Simulation summary

Within HSE06 hybrid DFT, V_O near the a-HfO2/a-Al2O3 interface (d = 3.0 Å from interface 1 into a-Al2O3, local coordination 3 × Al) (remark: one site in one model; shallow levels aren't counted; a lower structure may be missing) is found to have a stable defect charge at EF − EV = 0, with EV that of a-HfO2 of 2 e and a stable charge state at the CBM of amorphous HfO2 of 0.00 e.
near-interfacial V_O defect containing 2 added H atoms, a-HfO2 on a-SiO2 (depth in a-SiO2 = 0.8 Å, relative to interface 1) was studied in HSE06 hybrid DFT (remark: one site in one model; shallow levels aren't counted; the passivant doesn't stay bonded at the defect), where its stable defect charge at EF − EV = 0, with EV that of a-HfO2 equals 4 e and its stable charge state at the CBM of amorphous HfO2 equals 0.00 e.